{"formula": "CuIn3", "sg": "P2_1/m, No. 11", "case": "(110)-oriented surface, film thickness 10.6 Å", "xc": "r²SCAN+D4", "γ_surf [J m⁻²]": 0.7}
{"formula": "Bi2CuO4", "sg": "I4/mmm", "case": "(100) surface, 3.9 Å film", "xc": "SevenNet-0 (machine-learned potential)", "γ_surf [J m⁻²]": 0.6}
{"formula": "Y5ScAl4", "sg": "P4/mmm, No. 123", "case": "(110)-oriented surface, film thickness 7.5 Å", "xc": "BEEF-vdW", "remark": "doubtful: it includes the strain energy of another functional's geometry", "γ_surf [J m⁻²]": 1.2}
{"formula": "Sc2ZrGa2", "sg": "P4/mbm", "case": "(100) surface, 11.4 Å film", "xc": "r²SCAN+SOC", "remark": "doubtful: it includes the strain energy of another functional's geometry", "γ_surf [J m⁻²]": 1.7}
{"formula": "LaNiAs2", "sg": "P4/nmm, No. 129", "case": "(100)-oriented surface, film thickness 9.9 Å", "xc": "PET-OMat-S (machine-learned potential)", "γ_surf [J m⁻²]": 0.8}
{"formula": "Mg2Zn2Al", "sg": "P4/mbm", "case": "(100) surface, 9.9 Å film", "xc": "HSE06 hybrid DFT", "remark": "doubtful: it includes the strain energy of another functional's geometry", "γ_surf [J m⁻²]": 1.0}
{"formula": "CdSnO3", "sg": "Pnma", "case": "(100) surface, 5.6 Å film", "xc": "DFT-LDA", "remark": "doubtful: it includes the strain energy of another functional's geometry", "γ_surf [J m⁻²]": 1.3}
{"formula": "NaFeGe2O6", "sg": "C2/c", "case": "(001) surface, 10.5 Å film", "xc": "DFT (PBEsol)", "remark": "not the ground state", "γ_surf [J m⁻²]": 1.0}
{"formula": "Pt5Au", "sg": "P4/mmm, No. 123", "case": "(110)-oriented surface, film thickness 3.9 Å", "xc": "r²SCAN+SOC", "remark": "doubtful: it includes the strain energy of another functional's geometry", "γ_surf [J m⁻²]": 1.9}
{"formula": "RbO3", "sg": "P21/c", "case": "(001) surface, 7.4 Å film", "xc": "DFT (PBEsol)", "γ_surf [J m⁻²]": 0.1}
{"formula": "Sc3CoCu2", "sg": "Cmmm", "case": "(010) surface, 20.2 Å film", "xc": "HSE06 hybrid DFT", "remark": "doubtful: it includes the strain energy of another functional's geometry", "γ_surf [J m⁻²]": 1.3}
{"formula": "Au6Ag5Sn", "sg": "C2/m", "case": "(010) surface, 13.1 Å film", "xc": "r2SCAN meta-GGA", "γ_surf [J m⁻²]": 1.0}